## InAlCl6 [C2]
r²SCAN+rVV10 shifted to the HSE06 gap results
n$_∞$: 1.81
electronic contribution to the dielectric constant: 3.27
refractive index at 589 nm: 1.84
long-wavelength birefringence: 0.043
Δn at 589 nm: 0.048
Abbe value: 40